crystal; symmetry; case; theory; remark; result; measured
CuIn2AsTe2; I-4m2; -; r²SCAN+rVV10; -; "minimum Cu–Te interatomic distance 2.57 Å; minimum In–As interatomic distance 2.64 Å"; -
orthorhombic Pd2Sn; -; -; DFT-r2SCAN; -; "resistivity temperature coefficient α at 300 K 0.34 % per K; electrical resistivity at 77 K 4.1 micro-ohm cm; ρ_wire (8 nm, 300 K, best of three axes) 31 micro-ohm cm; current-weighted average electron MFP ⟨ℓ⟩ at 300 K 8.2 nm; Drude momentum relaxation time at 300 K 10 fs; Wiedemann–Franz estimate of κ_e at T = 300 K 38 W/mK"; -
Y3GaO6; Cmc21; -; DFT-r2SCAN; -; "single-axis r.m.s. amplitude of vibration of O at 0 K 5.4 pm; single-axis r.m.s. amplitude of vibration of O at 300 K 7.6 pm; single-axis r.m.s. amplitude of vibration of Ga at 0 K 3.6 pm; single-axis r.m.s. amplitude of vibration of Ga at 300 K 6.6 pm; single-axis r.m.s. amplitude of vibration of Y at 0 K 3.4 pm; single-axis r.m.s. amplitude of vibration of Y at 300 K 6.4 pm"; -
SrYCuTe2S; Cmcm; mobile electrons; r²SCAN + SOC; The undoped crystal's own electrons and holes change the coefficient by 10 μV/K or more up to 10¹⁸ per cm³ at 900 K, and the second set's often at heavier doping and lower temperature too. Those values hang on the gap, and on giving electrons and holes the same relaxation time. r2SCAN usually makes a gap too narrow. HSE06 gives these bands a gap of 1.04 eV; "thermoelectric power (TEP) at 600 K with doping of 1e+18 per cubic centimetre -493 μV K⁻¹; thermoelectric power (TEP) at 600 K with doping of 1e+19 per cubic centimetre -300 μV K⁻¹; thermoelectric power (TEP) at 600 K with doping of 1e+20 per cubic centimetre -126 μV K⁻¹"; -
Y2ScAlO6; P21/c; mobile electrons; HSE06 + SOC; -; "max. power factor/τ (T = 300 K) 4.9 ×10¹⁰ W/(m K² s); max. power factor/τ (T = 600 K) 12 ×10¹⁰ W/(m K² s); max. power factor/τ (T = 900 K) 17 ×10¹⁰ W/(m K² s)"; -
Sr6YGa(BO3)6; R-3; -; DFT-r2SCAN; -; "wavenumber shift per unit pressure of the highest-lying mode 6.7 cm-1/GPa; Grueneisen coefficient of the highest-lying vibrational mode 0.46; lowest Grüneisen parameter among modes from 50 cm-1 upward -0.08; bulk modulus (K) 89 GPa"; -
Na4Ga3Ge3O12Cl; P-43n; -; DFT-r2SCAN; -; "Na-projected mean phonon frequency 191 cm^-1; Ga-projected mean phonon frequency 255 cm^-1; Ge-projected mean phonon frequency 303 cm^-1; O-projected mean phonon frequency 473 cm^-1; Cl-projected mean phonon frequency 130 cm^-1"; -
samarium orthochromite; Pnma; -; r²SCAN+U; -; "Sm-projected mean phonon frequency 138 cm^-1; Cr-projected mean phonon frequency 328 cm^-1; O-projected mean phonon frequency 441 cm^-1"; -
pyrite-type osmium diselenide; -; -; DFT-r2SCAN; -; "1D u_rms(Os) at 0 K 0.025 Å; 1D u_rms(Se) at 0 K 0.033 Å"; -
CsTmZnSe3; Cmcm; at a temperature of 600 K; r²SCAN+rVV10; -; "lattice heat conductivity 0.81 W/mK; k_L (no isotope scattering) 0.81 W/mK; lattice thermal conductivity of a polycrystal with 100 nm grains 0.70 W/mK; phonon thermal diffusivity 0.57 mm²/s; heat capacity at constant volume (C_v) 1.42 MJ/(m³ K); specific-heat-weighted anharmonic phonon linewidth in percent of frequency 4.2"; -
Sr4MnTiO8; Cmmm; -; r²SCAN+U and HSE06; -; highest polar longitudinal optical phonon frequency 750 cm^-1; -
BeSiAsP; I212121; -; DFT-r2SCAN; -; "ε_∞ 9.16; ε_ionic 1.09; n 3.03; n_max − n_min 0.020; sub-bandgap reflectance 0.253; electronic dipole polarizability 12.4 Å³ per formula unit"; -
PtSe2F; P-1; at a temperature of 600 K; r²SCAN+rVV10; -; "lattice heat conductivity 1.9 W/mK; k_L (no isotope scattering) 1.9 W/mK; lattice thermal conductivity of a polycrystal with 100 nm grains 1.6 W/mK; phonon thermal diffusivity 0.89 mm²/s; heat capacity at constant volume (C_v) 2.14 MJ/(m³ K); specific-heat-weighted anharmonic phonon linewidth in percent of frequency 4.5"; -
tetraboron carbide; Cm; -; DFT-r2SCAN; -; formation energy -0.1 eV/atom; B4C (R-3m): formation enthalpy = -71.58 kJ/mol (298 K)
YCrSeO6; P-31c; at a temperature of 600 K; r²SCAN+U; -; "single-grain lattice thermal conductivity κ_l (a axis, 100 nm grain) 5.4 W/mK; lattice thermal conductivity κ_L of an individual 100 nm crystallite along the b axis 5.4 W/mK; lattice thermal conductivity along the c axis within a single 100 nm grain 3.9 W/mK"; -
tetragonal Rb2KScF6; -; -; DFT-r2SCAN; -; "Froehlich coupling parameter of the electron polaron 5.52; average energy of the polar longitudinal-optic modes 33 meV"; -
MgZn2O3; Imm2; -; DFT-r2SCAN; -; average volume per atom 12 Å³ per atom; -
CuAl2-type Zr2Ni; -; -; DFT-r2SCAN; -; "1D u_rms(Zr) at 298 K 0.089 Å; 1D u_rms(Ni) at 298 K 0.091 Å"; -
SnW2O8; P2/c; holes; HSE06 + SOC; The holes are so heavy that they may hop rather than move in bands, which the calculation assumes; "thermoelectric power (TEP) at 600 K with doping of 1e+18 per cubic centimetre 840 μV K⁻¹; thermoelectric power (TEP) at 600 K with doping of 1e+19 per cubic centimetre 642 μV K⁻¹; thermoelectric power (TEP) at 600 K with doping of 1e+20 per cubic centimetre 443 μV K⁻¹; thermoelectric power (TEP) at 600 K with doping of 1e+21 per cubic centimetre 244 μV K⁻¹"; -
MgInMoO4; Imma; -; r²SCAN+U; without LO-TO splitting; highest phonon wavenumber at q = 0 (without LO–TO splitting) 607 cm^-1; -
CuGaTiSe3; Cmcm; -; DFT-r2SCAN; has imaginary modes; maximum imaginary frequency in the phonon spectrum (given as negative) -105 cm^-1; -
Ba3YScS6; R-3c; holes; HSE06 + SOC; -; "thermoelectric power (TEP) at 600 K with doping of 1e+18 per cubic centimetre 763 μV K⁻¹; thermoelectric power (TEP) at 600 K with doping of 1e+19 per cubic centimetre 565 μV K⁻¹; thermoelectric power (TEP) at 600 K with doping of 1e+20 per cubic centimetre 369 μV K⁻¹; thermoelectric power (TEP) at 600 K with doping of 1e+21 per cubic centimetre 186 μV K⁻¹"; -
BaIn(BF4)F2; P1; holes; HSE06 + SOC; -; "thermoelectric power (TEP) at 900 K with doping of 1e+18 per cubic centimetre 803 μV K⁻¹; thermoelectric power (TEP) at 900 K with doping of 1e+19 per cubic centimetre 605 μV K⁻¹; thermoelectric power (TEP) at 900 K with doping of 1e+20 per cubic centimetre 406 μV K⁻¹; thermoelectric power (TEP) at 900 K with doping of 1e+21 per cubic centimetre 208 μV K⁻¹"; -
IrSbTe; P213; -; DFT-r2SCAN; -; formation energy -0.5 eV/atom; -